First-principles data

We ran PBE on the (11-20) face of 2H-CuScO2 (film 6.5 angstroms in thickness) and found that its mean nearest-neighbour distance is 1.882 angstrom, its separation of the film's two opposite outermost atomic planes is 4.831 angstrom and its minimum nearest-neighbour distance is 1.835 angstrom.